{"formula": "tetragonal Pt3Zn2Ga", "sg": "P4/mmm", "case": "spin-orbit: if heavy", "xc": "the bands' velocities (r2SCAN, with PBEsol's spin-orbit correction)", "bare plasma frequency from the r2SCAN functional, after any correction for spin-orbit effects [eV]": 6.75}
{"formula": "rhombohedral nickel metasilicate", "sg": "R-3", "case": "(0001)-oriented surface", "xc": "r2SCAN+U", "ionization energy [eV]": 5.4}
{"formula": "rhombohedral TlSbSiO5", "sg": "R-3", "xc": "r2SCAN+rVV10", "calculated E_gap [eV]": 2.8}
{"formula": "hexagonal LuCoGe", "sg": "P-62m", "xc": "r2SCAN", "bulk modulus K [GPa]": 107}
{"formula": "tetragonal ordered In0.2Al0.8P", "sg": "I-4", "xc": "r2SCAN+rVV10", "modulus of rigidity (G) [GPa]": 47, "tensile modulus [GPa]": 120}
{"formula": "Bi4Sb2O9", "sg": "Aem2", "xc": "r2SCAN, of the electrons alone, at long wavelengths", "Δn": 0.160, "index of refraction": 2.463}
{"formula": "cubic Ca3BeO", "sg": "Pm-3m", "xc": "r2SCAN", "E_f [eV per atom]": -1.1}
{"formula": "KSbS2", "sg": "C2/c", "xc": "r2SCAN", "r2SCAN electronic dielectric constant": 5.32}
{"formula": "monoclinic Cd3SiAs3", "sg": "P2/c", "case": "(010)-oriented surface", "xc": "r2SCAN+rVV10", "E_surf [J/m^2]": 0.6}
{"formula": "tetragonal LiTiPtGa", "sg": "I-4m2", "xc": "HSE06", "max. atomic moment [μ_B]": 1.23, "μ_0M_s [T]": 0.00}
{"formula": "trigonal AgGeSbSe3", "sg": "P3_1", "xc": "r2SCAN", "mean atomic volume [A^3/atom]": 26}
{"formula": "trigonal Sc3HfTe4", "sg": "P-3m1", "case": "(10-12)-oriented surface", "xc": "r2SCAN", "E_surf [J/m^2]": 0.6}
{"formula": "Sc3SiSe2", "sg": "Immm", "case": "(130) surface", "xc": "r2SCAN", "electron work function [eV]": 3.4}
{"formula": "rhombohedral TiTa3O6", "sg": "R-3", "case": "temperature: 300, grain: 50", "xc": "Boltzmann equation in PET-MAD, on a structure that the potential relaxed and DFT didn't", "MLIP-BTE fraction of phonon thermal conductivity arising from intermode tunneling at room temperature [%]": 3.29, "relative contribution of four-phonon processes to the scattering of heat-carrying modes at room temperature, from the Boltzmann transport equation with a machine-learned potential [%]": 4.4, "phonon mean free path at which the normalized cumulative κ_L reaches 0.5 (BTE with an MLFF, T = 300 K) [nm]": 61.8, "lattice thermal conductivity κ_a at room temperature (Boltzmann transport, ML potential) [W m⁻¹ K⁻¹]": 5.26, "bb component of the lattice thermal conductivity tensor at room temperature (BTE with MLIP force constants) [W m⁻¹ K⁻¹]": 5.26, "phonon thermal conductivity along the c axis at room temperature from the BTE with an ML potential [W m⁻¹ K⁻¹]": 6.80}
{"formula": "trigonal Ta2MoCN2", "sg": "P3m1", "xc": "PBEsol", "net magnetic moment μ [μ_B/atom]": 0.0}
{"formula": "ScGa2", "sg": "Cmcm", "case": "(001) surface", "xc": "r2SCAN+rVV10", "electron work function [eV]": 4.2}